First-principles data

crystal & case & theory & remark & Si 2p core-level shift relative to the same atom in the defect-free structure [eV] & Si 2p initial-state shift referenced to the same atom without the defect [eV] & final-state contribution to the Si 2p core-level shift relative to the same atom without the defect [eV] \\
\hline
SiO2/Si(001) (model 2) & Si atom (bonded to 1 H at 1.46 Å, 1 O at 1.66 Å and 2 Si at 2.37 to 2.38 Å; bonded to the added H; 2.6 Å into the Si from the interface) at a regular Si-Si bond with added H and NH2 (charge 0; 0.4 Å into the Si from the interface) in a stack & PBEsol ΔSCF on HSE06 geometries & atoms' shifts narrowly missed their lab check; one small model of the interface; the frozen core made Si's shifts 12% too large in test molecules & -0.06 & -0.35 & 0.29 \\